First-principles data

| Formula | Space group | System | Functional | Defect formation energy [eV] |
|---|---|---|---|---|
| In3Ga3Al2Sb8 | Cm | neutral F interstitial, 48-atom cell, from the pure elements | r2SCAN meta-GGA | -2.55 |
| tetragonal TiTa₂C₂Si | #107 | neutral silicon vacancy, 30-atom cell, from the pure elements | r2SCAN meta-GGA | 1.39 |